{"formula": "interfacial aluminum impurity on germanium lattice sites, NiGe(001) on Ge(001)", "case": "1.03×10¹⁴ cm⁻²", "xc": "r2SCAN meta-GGA", "remark": "the Fermi level reaches a band edge; an idealized interface; this method failed its lab check", "shift of the electron barrier (doped less clean) [eV]": 0.00}
{"formula": "Ag2BaS2(0001)/SrTiO3(110) junction", "xc": "r²SCAN+rVV10", "work of separation [J/m²]": 0.62, "shortest distance across [Å]": 2.27, "interface dipole [eV]": 0.18}
{"formula": "hexagonal NbN(10-11)/HfTe5(010) junction", "xc": "r²SCAN+rVV10", "work of separation [J/m²]": 1.61, "shortest distance across [Å]": 2.70, "contact potential [eV]": -1.15}
{"formula": "interfacial antimony impurity on silicon lattice sites, NiSi2(110) on Si(110)", "case": "1.59×10¹⁴ cm⁻²", "xc": "HSE06 hybrid DFT", "remark": "a nearly equal site gives another shift; an idealized interface; the same calculation in r2SCAN failed its lab check", "segregation energy (from the interior of Si) [eV]": -0.65, "segregation energy (from the interior of NiSi2) [eV]": -1.21, "partition energy (inside NiSi2 less inside Si) [eV]": 0.56, "shift of the electron barrier (doped less clean) [eV]": -0.14}